First-principles data

In₃Ga₂AlP₆ (No. 6)
functional: GGA-PBEsol
lowest optical phonon at the zone centre (negative if imaginary): 53.68 cm⁻¹

PbLiSeF (No. 129)
functional: GGA-PBEsol
lowest optical phonon at the zone centre (negative if imaginary): 41.99 cm⁻¹
mean electronic relative permittivity: 6.976
long-wavelength refractive index (mean over directions): 2.641